Computed values

r2SCAN+rVV10//rev-vdW-DF2 predicts that the reaction CH3OH* + O* → CH3O* + OH* on Mo(110) precovered with 6.2 O per nm² (1.12 nm² cell) (remark: not checked against measurements) has a reaction energy with each species adsorbed separately of -0.62 eV. G0W0@ωB97X-D3(BJ)//ωB97X-D3(BJ) predicts that gaseous NbI2 (name: niobium diiodide) (remark: not checked against measurements) has an electron binding energy of occupied level 1, numbered downward from the highest with degenerate levels taken together of 8.4 eV, an electron binding energy of occupied level 2, numbered downward from the highest with degenerate levels taken together of 8.5 eV, an electron binding energy of occupied level 3, numbered downward from the highest with degenerate levels taken together of 10.1 eV, an electron binding energy of occupied level 4, numbered downward from the highest with degenerate levels taken together of 10.4 eV, an electron binding energy of occupied level 5, numbered downward from the highest with degenerate levels taken together of 10.6 eV and an electron binding energy of occupied level 6, numbered downward from the highest with degenerate levels taken together of 11.9 eV. RPBE//rev-vdW-DF2 predicts that the reaction Ir(MeCp)(cod)* + O* → Ir(cyclo[CCH2CH2CHCHCH2CH2CH])(MeCp)* + OH* on Ir(100) (cod: 1,5-cyclooctadiene) (remark: a lower path, on which other bonds change too, may exist) has a barrier height from the separately adsorbed reactants of 0.96 eV. r2SCAN ΔSCF predicts that a Ga atom (with a share of the trapped electrons; neighbours O at 1.89, 1.93 and 1.96 Å; nearest metal Ga at 2.63 Å; 1.49 Å from the defect) at an O vacancy (charge 0; the missing O was bonded to 3 Ga; nearest metals Ga at 1.5 Å, Ga at 1.5 Å, Ga at 2.4 Å, Ga at 3.0 Å and Ga at 3.0 Å) in amorphous In-Ga oxide (In:Ga = 1:2) (remark: not checked against measurements; a learned potential made the glass) has a Ga 2p BE shift vs. mean Ga BE of the defect-free film of 0.15 eV.